| crystal | space group | case | theory | remark | formation energy [eV per atom] |
|---|---|---|---|---|---|
| MnFe2Ni3 | Amm2 | - | BEEF-vdW | doubtful: it includes the strain energy of another functional's geometry | 0.03 |
| ScHfAg | Pnma | - | rMS-RPBEl | doubtful: it includes the strain energy of another functional's geometry | -0.12 |
| Zr3Ti3CoS2 | P-62m | - | DFT (LDA) | - | -1.04 |
| B2PSb | R3m | - | DFT-HSE06 | doubtful: it includes the strain energy of another functional's geometry | 0.08 |
| In2TeSe | Cm | sheet, 1 layer | PET-OMat-S+D3(BJ) (machine-learned potential) | - | -0.22 |
| SnPt2STe5 | Cm | - | rVV10 | - | -0.26 |
| Au4Ag4Sn | I4/mmm | - | r²SCAN+SOC | doubtful: it includes the strain energy of another functional's geometry | -0.05 |
| Fe5Pt | R-3m | - | MACE-MPA-0 (machine-learned potential) | not the ground state; doubtful: it relaxed to a cell whose proportions differ from the given one's by over 8% | 0.52 |
| Y3Au2Ga | P4/mmm | - | PET-OMat-S (machine-learned potential) | - | -0.79 |
| Ta5V4Mo | Cm | - | TM | doubtful: it includes the strain energy of another functional's geometry | -0.01 |
| Sb2OS2 | Cmc21 | - | AM05 | doubtful: it includes the strain energy of another functional's geometry | -0.49 |
| Cu4Bi4Hf2O8SeS3 | Amm2 | - | SevenNet-l3i5 (machine-learned potential) | - | -1.43 |
| Ba2Ca3Ag2 | C2/m | - | PET-MAD-S 1.6 (machine-learned potential) | doubtful: it relaxed to a cell whose proportions differ from the given one's by over 8% | -0.19 |
| Ti2Pt6Cu3Ag | Cm | - | DFT-PBEsol | - | -0.52 |
| MgCdZnTe3 | Imm2 | - | r²SCAN+rVV10 | - | -0.67 |
| Sc3FeRu2Si3 | Amm2 | - | PET-OMat-S (machine-learned potential) | - | -0.79 |